[OFR2] fcc Cu, Ge_Cu, site fraction 1/27: density of states within about 0.4 eV of the Fermi level = 0.316 states/eV per atom
[GGA-PBEsol] orthorhombic ZrNiInSe3 in Cmcm, no. 63, neutral Ni_Zr, 36 atoms per supercell: density of states within about 0.4 eV of the Fermi level = 0.590 states/eV per atom
[BLYP] tetragonal SrCr2As2 in I4/mmm, no. 139, neutral H_i, 25 atoms per supercell (remark: not the ground state): density of states within about 0.4 eV of the Fermi level = 0.732 states/eV per atom, spin polarisation near the Fermi level = -4.80 %, net spin moment of the cell = 23.13 μB, largest spin moment on one atom = 2.313 μB
[r²SCAN] hexagonal Ti6NiAl2 in P-62m, no. 189: density of states within about 0.4 eV of the Fermi level = 1.010 states/eV per atom
[HSE] tetragonal Pd5InGe in P4/mmm, no. 123, Cu_Pd (12-fold site), site fraction 1/20: density of states within about 0.4 eV of the Fermi level = 0.201 states/eV per atom
[HSE03] Zr in Fm-3m, Hf substituting for Zr, 1 in 27: density of states within about 0.4 eV of the Fermi level = 1.280 states/eV per atom
[GGA-PBEsol] Fe5Si3 in P63/mcm, Cu substituting for Fe (8-fold site), 1 in 20: density of states within about 0.4 eV of the Fermi level = 0.901 states/eV per atom, spin polarisation near the Fermi level = -29.82 %, net spin moment of the cell = 25.72 μB, largest spin moment on one atom = 1.649 μB
[GGA-PBEsol] orthorhombic ScFe2SiC in Cmcm, no. 63: density of states within about 0.4 eV of the Fermi level = 0.842 states/eV per atom, shear modulus (Hill average) = 87.92 GPa, Young's modulus (Hill average) = 230.5 GPa, Poisson's ratio (Hill average) = 0.311, longitudinal speed of sound in a polycrystal = 7.613 km/s, transverse speed of sound in a polycrystal = 3.988 km/s
[HSE] trigonal MnIr3Al2 in P-3m1, no. 164, Ge_Al, site fraction 1/12: density of states within about 0.4 eV of the Fermi level = 0.190 states/eV per atom, spin polarisation near the Fermi level = 36.53 %, largest spin moment on one atom = 4.152 μB
[r²SCAN] WTiMo2S8 in P3m1, neutral S vacancy (site 7 of 8), 36-atom cell: density of states within about 0.4 eV of the Fermi level = 0.187 states/eV per atom
[GGA-PBEsol] tetragonal BaCaMgAu2 in I-4m2, no. 119, neutral V_Ca, 25 atoms per supercell: density of states within about 0.4 eV of the Fermi level = 0.584 states/eV per atom
[SG4] monoclinic Ca3Zn2Ga9 in C2/m, no. 12: density of states within about 0.4 eV of the Fermi level = 0.337 states/eV per atom
[HSE] orthorhombic Sc5Ge2Te2 in Cmce, no. 64, As_Ge, site fraction 1/8: density of states within about 0.4 eV of the Fermi level = 0.635 states/eV per atom
[HSE] orthorhombic YLu2Sc3Pd6 in Immm, no. 71: density of states within about 0.4 eV of the Fermi level = 0.501 states/eV per atom
[r²SCAN] cubic LaScAgGa in F-43m, no. 216, neutral V_Ag, 32 atoms per supercell: density of states within about 0.4 eV of the Fermi level = 0.803 states/eV per atom
[LDA] cubic AgCu4Sn in F-43m, no. 216, Pb_Sn, site fraction 1/4: density of states within about 0.4 eV of the Fermi level = 0.369 states/eV per atom
[HSE] HfCu3 in Pmmn: density of states within about 0.4 eV of the Fermi level = 0.380 states/eV per atom
[HSE] rhombohedral Ta4GaTe3SeS4 in R3m, no. 160: density of states within about 0.4 eV of the Fermi level = 0.401 states/eV per atom
[GGA-PBEsol] orthorhombic CaRhIn4 in Pmma, no. 51, Pb_In (next to 2 Ca, 8 In and 2 Rh), site fraction 1/16: density of states within about 0.4 eV of the Fermi level = 0.271 states/eV per atom
[r²SCAN] hexagonal Ni3N, Co_Ni, site fraction 1/18: density of states within about 0.4 eV of the Fermi level = 0.725 states/eV per atom
[HISS] monoclinic Y6RhZn in C2/m, no. 12, Ag_Zn, site fraction 1/4: density of states within about 0.4 eV of the Fermi level = 0.855 states/eV per atom
[r²SCAN] rhombohedral CaAu3Al7 in R-3c, no. 167, neutral V_Ca, 44 atoms per supercell: density of states within about 0.4 eV of the Fermi level = 0.336 states/eV per atom
[WC] tetragonal Sc2Pd9Te in P4/mmm, no. 123, Pt_Pd (site 4 of 4), dopant: Pt, 11.1%: density of states within about 0.4 eV of the Fermi level = 0.646 states/eV per atom
[GGA-PBEsol] tetragonal CrNi9Cu2 in P4/mmm, no. 123: density of states within about 0.4 eV of the Fermi level = 1.380 states/eV per atom, spin polarisation near the Fermi level = -17.91 %, largest spin moment on one atom = 0.968 μB
[r²SCAN] hexagonal LaRhP in P63/mmc, no. 194, As_P, site fraction 1/8: density of states within about 0.4 eV of the Fermi level = 0.717 states/eV per atom
[GGA-PBEsol] MgIrPtZn in F-43m, Ag substituting for Pt, 1 in 8: density of states within about 0.4 eV of the Fermi level = 0.281 states/eV per atom
[GGA-PBEsol] Ru2Al3 in I4/mmm, Na substituting for Ru, 1 in 10: density of states within about 0.4 eV of the Fermi level = 0.332 states/eV per atom
[r²SCAN+rVV10+SOC] orthorhombic CuSbSnS4 in Imma, no. 74, neutral Cu_i, 28 atoms per supercell: density of states within about 0.4 eV of the Fermi level = 0.192 states/eV per atom
[r²SCAN] tetragonal YAlGe in I4/mmm, no. 139: density of states within about 0.4 eV of the Fermi level = 0.392 states/eV per atom
[HSEsol] tetragonal Ti2Pt2Pd in P4/mbm, no. 127, Ir_Pt, site fraction 1/12: density of states within about 0.4 eV of the Fermi level = 0.349 states/eV per atom
[r²SCAN+SOC] tetragonal YAu2Al4Si in P4/nmm, no. 129: density of states within about 0.4 eV of the Fermi level = 0.205 states/eV per atom
[AM05] trigonal Hf3RhCo2Al3 in P31m, no. 157, neutral Al_Co, 27 atoms per supercell: density of states within about 0.4 eV of the Fermi level = 0.574 states/eV per atom